Calculated properties

Compound & System & Theory & Remark & d(F–Zn_surf) [angstrom] & d(F–Ga_surf) [angstrom] & Vertical distance above the highest heavy atom of the adsorbate-free surface [angstrom] \\
\hline
bare amorphous InGaZnO4 & F atom (bonded to Zn and Ga of the surface) of reacted CF2 (split into CF (on Ga and O) and F (on Ga and Zn)), coverage 0.86 per nm² & r2SCAN+rVV10 & one small patch, and a learned potential made the glass; other products may be lower & 1.98 & 2.07 & -0.5 \\